Calculated properties

Calculations on a regular Hf-O bond near the interface of orthorhombic Hf0.5Zr0.5O2(100) on amorphous SiO2 (0.2 Å into the orthorhombic Hf0.5Zr0.5O2 from interface 1, total charge 0, reaction: among the atoms of Hf-O + H2O, a step that breaks Hf-O, O-Si and O-H and forms O-H) with r2SCAN+rVV10 (remark: one path at one site in one model; a more direct path may be much lower; not checked against measurements) yield an E$_a$ (forward) of 0.97 eV and a reverse barrier of 0.73 eV.

Calculations on a C atom (bonded to 3 H and C) of gaseous butanol (BuOH) (isolated molecule) with HSE06 ΔSCF on r2SCAN+rVV10 geometries yield an E$_B$(C 1s) (E$_{vac}$ = 0, calibrated to one experimental line) of 290.44 eV and a C 1s XPS peak shift in binding energy, referenced to C with 4 bonded H neighbours in CH$_4$ vapour of -0.40 eV.

Calculations on Ir(MeCp)(chd) adsorbed on Ir(111) (chd: 1,3-cyclohexadiene) with detailed balance with unit sticking on rev-vdW-DF2 (remark: this method missed its lab check on binding energies) yield a log10 k$_{des}$ (s⁻¹) at 200 °C of 5.9, a log10 k$_{des}$ (s⁻¹) at 300 °C of 8.1 and a log10 k$_{des}$ (s⁻¹) at 400 °C of 9.6.

Calculations on MoOCl$_3$* on the Mo/N-terminated β-Mo$_2$N(001) surface with r2SCAN+rVV10//rev-vdW-DF2 (remark: the same calculation in rev-vdW-DF2 missed its lab check) yield an adsorption energy ΔE$_{ads}$ (exothermic negative) of -6.09 eV and a ΔE$_{form}$ (ref. Mo(s), HCl(g), H$_2$O(g), H$_2$(g)) of -6.56 eV.

Calculations on the fcc Cu Σ13 (510)[001] symmetric tilt grain boundary containing Al (one solute atom per 0.98 nm²) with PBEsol (remark: only its sign in r2SCAN was checked against measurements) yield a Rice-Wang strengthening energy per solute atom (positive = strengthening, negative = embrittling), solute left at its as-cleaved site of 0.15 eV.

Calculations on the step in which adsorbed CH$_2$C(CH)CH$_2$O and adsorbed O react to give adsorbed CH$_2$C(C)CH$_2$O and adsorbed OH on Ru(10$\bar{1}$5) with rev-vdW-DF2 yield a length of the breaking C-H bond in the transition state of 1.34 Å, a H–O distance in the transition state, forming bond of 1.30 Å, an absolute value of the transition-state imaginary frequency, frozen slab of 1452 cm-1, a net Bader charge on the adsorbate in the activated complex of -1.72 e and a ZPE difference between transition state and initial state of -0.11 eV.

With optB88-vdW//rev-vdW-DF2, we obtain for the reaction Ti(NH2)Br2* + H* → Ti(NH2)Br* + HBr* on N/Ti-terminated TiN(100) (remark: the same calculation in rev-vdW-DF2 missed its lab check; the saddle is only one stage's, and another may be higher; freeing the products takes more than this barrier; DFT didn't follow the whole path; a reactant or product has no intact minimum) an energy barrier measured from the isolated adsorbed reactants of 2.07 eV.

Calculations on gaseous Rh(MeCp)(C2H4) (name: (ethylene)(methylcyclopentadienyl)rhodium) with ωB97M-V//ωB97X-D3(BJ) yield an E(triplet) − E(singlet) of 0.38 eV.